Computed values

Formula & Symmetry & Case & Method & Vacuum work function [eV] \\
\hline
Sc3Au2Hg3 & P-62m, #189 & (10-10) face & DFT (r2SCAN) & 4.15 \\